DFT results

We ran PBEsol (partly with r²SCAN force constants) + T-matrix and Boltzmann transport on substitutional In on the Si site (In_Si) in β-Si3N4 (charge -3, In relaxed off the site, like an interstitial beside a vacancy, no free-carrier scattering, 1e20 defects/cm³, averaged over directions) (remark: the same calculation in r2SCAN missed its lab check on dopants that give free carriers; the defect's scattering is probably a little low; this method makes the pure crystal's conductivity far too high) and found that its 300 K thermal resistivity rise due to defects is 14 m K/kW.